Calculated properties

Calculations on Ta3Nb4C2N5 (space group P3m1) with DFT (PBEsol) yield an electronic density of states near the Fermi level (within about 0.4 eV) of 0.366 states/eV per atom, a Hill-averaged shear modulus GH of 212.3 GPa, a Young's modulus E in the Hill approximation of 524.4 GPa, a stiffness matrix element C11 of 593.0 GPa, a stiffness matrix element C12 of 212.8 GPa and a stiffness matrix element C13 of 136.8 GPa.
With rev-vdW-DF2, we obtain for Nb3TaVN5 (space group Cm) an electronic density of states near the Fermi level (within about 0.4 eV) of 0.184 states/eV per atom.
With vdW-DF3-opt2, we obtain for the point defect Zn_Ga (site 1 of 4) in Ga4N2PAs (space group Pm) (1 in every 16 substituted) an electronic density of states near the Fermi level (within about 0.4 eV) of 0.127 states/eV per atom.
Calculations on W3VS4Se4 (space group P3m1) with rVV10 yield an electronic density of states near the Fermi level (within about 0.4 eV) of 0.163 states/eV per atom, a spin polarization near the Fermi level of -29.48 % and a maximum atom-resolved spin moment of 0.798 μB.
With r2SCAN+SOC, we obtain for Sc4Ir7Ge6 (space group Im-3m) an electronic density of states near the Fermi level (within about 0.4 eV) of 0.390 states/eV per atom.
Calculations on BaPdZnAl (space group R3m) with DFT (PBEsol) yield an electronic density of states near the Fermi level (within about 0.4 eV) of 0.712 states/eV per atom.
Calculations on Mg7CdRh4 (space group C2) (middle dopant pair) with DFT (PBEsol) yield an electronic density of states near the Fermi level (within about 0.4 eV) of 0.446 states/eV per atom and a defect–defect interaction energy (negative if attractive) of 0.013 eV.
With MGGAC, we obtain for CuO (space group P42/mmc) an electronic density of states near the Fermi level (within about 0.4 eV) of 0.567 states/eV per atom.
Calculations on the point defect S_N in Ba6PdN (space group R-3) (1 in every 4 substituted) with r2SCAN meta-GGA yield an electronic density of states near the Fermi level (within about 0.4 eV) of 0.958 states/eV per atom.
Calculations on the neutral point defect V_Al (site 4 of 4) in TiAl7 (space group C2/m) (32-atom simulation cell) with HSEsol yield an electronic density of states near the Fermi level (within about 0.4 eV) of 0.413 states/eV per atom.
Calculations on Sc3IrO (space group Cmcm) with r2SCAN meta-GGA yield an electronic density of states near the Fermi level (within about 0.4 eV) of 0.694 states/eV per atom.
With AM05, we obtain for Nb2CrPt9 (space group P4/mmm) an electronic density of states near the Fermi level (within about 0.4 eV) of 0.664 states/eV per atom, a spin polarization near the Fermi level of 37.23 % and a maximum atom-resolved spin moment of 3.374 μB.